First-principles data

formula & space group & case & functional & result \\
\hline
PtCu3Al8 & C222 & under biaxial strain of -0.75% in the (001) plane & PBEsol & length of lattice vector a 4.871 Å; lattice constant b 8.419 Å; c-axis length 8.647 Å; D_calc 5.634 g/cm3; nearest-neighbor distance averaged over all atoms 2.523 Å; minimum first-shell coordination distance d_min of Pt 2.435 Å \\
Si9C & Imm2 & - & GFN1-xTB (tight binding) & atomic volume 19.4 Å³/atom \\